DFT results

amorphous In-Ga oxide (In:Ga = 3:1), metal atom (of those within 4 Å) whose 1s level changes most at an O vacancy (charge +2) | r2SCAN (remark: such values missed their lab check; a learned potential made the glass; some sites aren't minima in HSE06; some sites include a lasting rearrangement of the glass) | absolute ⁷¹Ga C_Q (mean of 8 sites where that metal is Ga) 19.9 MHz | lower end of the range of unsigned ⁷¹Ga quadrupole couplings C_Q at 8 such gallium sites 10.4 MHz | maximum magnitude of C_Q(⁷¹Ga) over 8 such Ga sites 30.3 MHz | 1σ site-to-site scatter of the unsigned ⁷¹Ga quadrupole coupling C_Q (e²qQ/h) for 8 sites where the atom in question is Ga 7.1 MHz | mean ⁷¹Ga NQCC magnitude C_Q, averaged over the 5 sites bonded to 4 O 22.3 MHz | mean ⁷¹Ga NQCC magnitude C_Q, averaged over the 3 sites bonded to 5 O 16.0 MHz